Relaxed structures from a DFT study of the etch step *GaBr + HBr(g) → *GaBr-Br + H (on 1 Sb), where Br is shared with Ga (HBr splitting its H-Br bond; once the site has reacted with 1 HBr) on bare GaSb(110)

They can include metastable forms, forms that only their symmetry keeps from distorting, and reference structures, such as a clean host or a free molecule. Many lattices were held, and may come from another functional. Learned potentials proposed many of the starting structures, and made any amorphous part.

A slab (2 Br, 30 Ga, 2 H and 30 Sb atoms), relaxed in r2SCAN+rVV10 with the first 24 atoms held:
64
Lattice="12.9496 0 0 0 12.209 0 0 0 25" pbc="T T F"
Sb 2.157 4.775 6.002
Sb 6.475 4.777 6
Sb 10.793 4.775 6.002
Sb 2.159 10.876 6
Sb 6.475 10.875 6.001
Sb 10.791 10.876 6
Ga 0 3.484 6.759
Ga 4.317 3.487 6.758
Ga 8.633 3.487 6.758
Ga 0 9.585 6.756
Ga 4.316 9.586 6.758
Ga 8.633 9.586 6.758
Sb 0 1.48 8.437
Sb 4.318 1.482 8.436
Sb 8.632 1.482 8.436
Ga 2.156 6.043 8.356
Ga 6.475 6.041 8.355
Ga 10.794 6.043 8.356
Sb 0 7.59 8.443
Sb 4.316 7.584 8.438
Sb 8.634 7.584 8.438
Ga 2.16 12.147 8.351
Ga 6.475 12.145 8.352
Ga 10.789 12.147 8.351
Sb 2.193 4.515 10.535
Sb 6.439 4.515 10.534
Ga 4.316 9.192 10.543
Ga 0.009 3.018 10.606
Ga 8.625 3.02 10.605
Sb 10.792 4.549 10.59
Ga 0.007 9.168 10.581
Ga 8.628 9.165 10.576
Sb 2.165 10.73 10.617
Sb 6.47 10.727 10.617
Sb 10.791 10.689 10.572
Ga 4.316 2.887 10.711
Ga 2.17 6.141 12.602
Ga 6.461 6.143 12.6
Sb 0.065 1.375 12.716
Sb 8.566 1.375 12.714
Sb 8.649 7.616 12.731
Sb 12.933 7.616 12.734
Sb 4.315 7.656 12.676
Ga 10.791 6.042 12.788
Ga 10.79 12.122 12.816
Ga 2.367 12.156 12.904
Ga 6.266 12.156 12.903
Sb 4.317 1.744 13.087
Ga 8.822 3.283 14.436
Ga 12.757 3.283 14.437
Ga 0.034 9.61 14.449
Ga 8.604 9.609 14.445
Ga 4.318 9.303 14.722
Sb 2.015 4.74 14.874
Sb 6.616 4.742 14.873
Sb 10.79 4.808 15.223
Sb 2.204 10.827 15.235
Sb 6.433 10.826 15.232
Sb 10.793 10.876 15.178
H 1.259 5.962 15.811
H 7.374 5.963 15.809
Ga 4.316 4.941 16.187
Br 4.319 7.402 16.646
Br 4.313 3.931 18.253

A slab (2 Br, 30 Ga, 2 H and 30 Sb atoms), relaxed in r2SCAN+rVV10 with the first 24 atoms held:
64
Lattice="12.9496 0 0 0 12.209 0 0 0 25" pbc="T T F"
Sb 2.157 4.775 6.002
Sb 6.475 4.777 6
Sb 10.793 4.775 6.002
Sb 2.159 10.876 6
Sb 6.475 10.875 6.001
Sb 10.791 10.876 6
Ga 0 3.484 6.759
Ga 4.317 3.487 6.758
Ga 8.633 3.487 6.758
Ga 0 9.585 6.756
Ga 4.316 9.586 6.758
Ga 8.633 9.586 6.758
Sb 0 1.48 8.437
Sb 4.318 1.482 8.436
Sb 8.632 1.482 8.436
Ga 2.156 6.043 8.356
Ga 6.475 6.041 8.355
Ga 10.794 6.043 8.356
Sb 0 7.59 8.443
Sb 4.316 7.584 8.438
Sb 8.634 7.584 8.438
Ga 2.16 12.147 8.351
Ga 6.475 12.145 8.352
Ga 10.789 12.147 8.351
Ga -0.001 2.998 10.615
Ga 4.302 3.033 10.594
Ga 8.646 3.033 10.593
Sb 2.144 4.562 10.58
Sb 6.474 4.571 10.572
Sb 10.805 4.564 10.582
Ga -0.001 9.119 10.604
Ga 4.298 9.155 10.58
Ga 8.649 9.158 10.579
Sb 2.139 10.688 10.596
Sb 6.473 10.679 10.575
Sb 10.809 10.688 10.595
Ga 6.475 0.064 12.702
Sb -0.001 7.543 12.733
Sb 4.271 7.548 12.701
Sb 8.677 7.549 12.703
Sb 0.001 1.492 12.812
Sb 4.283 1.536 12.764
Sb 8.668 1.534 12.762
Ga 2.134 5.959 12.847
Ga 6.474 6.078 12.771
Ga 2.172 12.147 12.833
Ga 10.781 12.147 12.831
Ga 10.814 5.959 12.851
Ga 0.002 9.536 14.418
Ga 4.081 9.472 14.438
Ga 8.873 9.474 14.439
Ga 12.947 3.515 14.52
Sb 6.473 4.417 14.816
Sb 6.475 10.571 14.784
Ga 4.132 3.1 14.902
Ga 8.81 3.094 14.901
Sb 2.157 4.81 15.23
Sb 10.786 4.806 15.234
Sb 2.092 10.912 15.243
Sb 10.863 10.914 15.243
H 6.478 5.498 16.142
H 6.461 11.627 16.116
Br 4.273 1.624 16.741
Br 8.659 1.618 16.739

A slab (2 Br, 30 Ga, 2 H and 30 Sb atoms), relaxed in r2SCAN+rVV10 with the first 24 atoms held:
64
Lattice="12.9496 0 0 0 12.209 0 0 0 25" pbc="T T F"
Sb 2.157 4.775 6.002
Sb 6.475 4.777 6
Sb 10.793 4.775 6.002
Sb 2.159 10.876 6
Sb 6.475 10.875 6.001
Sb 10.791 10.876 6
Ga 0 3.484 6.759
Ga 4.317 3.487 6.758
Ga 8.633 3.487 6.758
Ga 0 9.585 6.756
Ga 4.316 9.586 6.758
Ga 8.633 9.586 6.758
Sb 0 1.48 8.437
Sb 4.318 1.482 8.436
Sb 8.632 1.482 8.436
Ga 2.156 6.043 8.356
Ga 6.475 6.041 8.355
Ga 10.794 6.043 8.356
Sb 0 7.59 8.443
Sb 4.316 7.584 8.438
Sb 8.634 7.584 8.438
Ga 2.16 12.147 8.351
Ga 6.475 12.145 8.352
Ga 10.789 12.147 8.351
Ga 0.001 3.02 10.6
Ga 4.3 3.031 10.597
Ga 8.65 3.017 10.598
Sb 6.479 4.546 10.551
Sb 2.151 4.584 10.596
Sb 10.795 4.566 10.585
Ga 8.641 9.147 10.591
Ga 12.936 9.122 10.6
Ga 4.324 9.156 10.579
Sb 2.146 10.667 10.561
Sb 6.482 10.699 10.61
Sb 10.801 10.687 10.597
Ga 2.131 0.049 12.678
Ga 6.483 6.084 12.705
Sb 4.286 7.548 12.701
Sb 12.943 7.511 12.721
Sb 8.664 7.564 12.728
Sb 8.661 1.442 12.755
Sb 4.306 1.541 12.775
Sb 12.942 1.586 12.802
Ga 10.865 12.149 12.831
Ga 2.153 5.936 12.912
Ga 10.781 5.955 12.862
Ga 6.434 12.164 12.856
Ga 4.539 9.473 14.428
Ga 12.709 9.452 14.435
Ga 8.634 9.551 14.419
Ga 8.854 3.391 14.493
Sb 6.431 4.42 14.779
Sb 2.148 10.572 14.774
Ga 4.06 3.071 14.938
Ga 0.036 3.207 14.93
Sb 10.734 10.914 15.241
Sb 2.131 4.808 15.276
Sb 10.865 4.805 15.259
Sb 6.532 10.905 15.25
H 6.591 5.526 16.073
H 2.152 11.641 16.095
Br 12.945 1.608 16.69
Br 4.323 1.603 16.761

A slab (2 Br, 30 Ga, 2 H and 30 Sb atoms), relaxed in r2SCAN+rVV10 with the first 24 atoms held:
64
Lattice="12.9496 0 0 0 12.209 0 0 0 25" pbc="T T F"
Sb 2.157 4.775 6.002
Sb 6.475 4.777 6
Sb 10.793 4.775 6.002
Sb 2.159 10.876 6
Sb 6.475 10.875 6.001
Sb 10.791 10.876 6
Ga 0 3.484 6.759
Ga 4.317 3.487 6.758
Ga 8.633 3.487 6.758
Ga 0 9.585 6.756
Ga 4.316 9.586 6.758
Ga 8.633 9.586 6.758
Sb 0 1.48 8.437
Sb 4.318 1.482 8.436
Sb 8.632 1.482 8.436
Ga 2.156 6.043 8.356
Ga 6.475 6.041 8.355
Ga 10.794 6.043 8.356
Sb 0 7.59 8.443
Sb 4.316 7.584 8.438
Sb 8.634 7.584 8.438
Ga 2.16 12.147 8.351
Ga 6.475 12.145 8.352
Ga 10.789 12.147 8.351
Sb 2.199 4.53 10.543
Sb 6.433 4.531 10.544
Ga 0.01 3.036 10.592
Ga 8.624 3.038 10.591
Sb 10.792 4.56 10.586
Ga 8.617 9.15 10.589
Ga 0.018 9.156 10.593
Ga 4.315 9.165 10.573
Sb 2.17 10.721 10.614
Sb 6.465 10.716 10.613
Sb 10.79 10.669 10.572
Ga 4.317 2.9 10.683
Sb 0.037 1.4 12.697
Sb 8.595 1.403 12.696
Ga 2.18 6.099 12.665
Ga 6.451 6.1 12.666
Sb 8.64 7.584 12.748
Sb 12.943 7.587 12.748
Ga 2.34 0.01 12.848
Ga 6.295 0.008 12.845
Ga 10.793 6.025 12.806
Sb 4.315 7.642 12.755
Ga 10.789 12.118 12.8
Sb 4.318 1.762 13.043
Ga 8.796 3.318 14.421
Ga 12.786 3.312 14.423
Ga 0.021 9.609 14.422
Ga 8.609 9.606 14.419
Ga 4.315 9.621 14.49
Sb 2.091 4.618 14.892
Sb 6.538 4.619 14.894
Sb 10.793 4.783 15.226
Sb 2.152 10.912 15.202
Sb 6.479 10.912 15.199
Sb 10.789 10.876 15.165
H 1.457 5.826 15.927
H 7.169 5.83 15.929
Ga 4.314 4.021 16.271
Br 4.311 1.848 17.059
Br 4.308 5.663 17.928
